{"formula": "triclinic Ir2Ba7O13", "sg": "P-1", "xc": "r²SCAN", "shear modulus [GPa]": 29, "Young's modulus [GPa]": 77}
{"formula": "pyrochlore In2Ge2O7", "xc": "r²SCAN", "net magnetic moment [μB per atom]": 0.00}
{"formula": "LuAlTeS2", "sg": "P-3m1", "xc": "HSE06+D3", "calculated band gap [eV]": 2.57}
{"formula": "Gd4Cu2O", "sg": "I4/mmm", "case": "(105) surface", "xc": "r²SCAN", "work function [eV]": 2.88}
{"formula": "ZrRu6AlC2", "sg": "Fm-3m", "case": "(100) surface", "xc": "RPBE", "adsorption energy of N by RPBE [eV]": -0.75}
{"formula": "ReRuAlSi2", "sg": "I4mm", "xc": "r²SCAN", "calculated band gap [eV]": 0.00}
{"formula": "rhombohedral Hf12C8Sb9", "sg": "R-3m", "xc": "r²SCAN", "net magnetic moment [μB per atom]": 0.00}
{"formula": "cubic Ir3Os5Ta24", "sg": "Im-3", "xc": "GGA-PBEsol", "net magnetic moment [μB per atom]": 0.00}
{"formula": "Ba5BeB2N6", "sg": "P4/mmm", "case": "(101) surface", "xc": "r²SCAN+rVV10", "surface energy [J/m²]": 0.86}
{"formula": "Ti4ON", "sg": "I41md", "case": "neutral N vacancy, N-rich", "xc": "r²SCAN", "formation energy [eV]": 4.04}
{"formula": "BaCoGa6", "sg": "P4/mmm", "case": "(100) surface, no spin", "xc": "GGA-PBEsol", "surface energy [J/m²]": 0.94}
{"formula": "GdY6HfSi8O28", "sg": "P1", "xc": "r²SCAN", "shear modulus [GPa]": 62, "Young's modulus [GPa]": 157}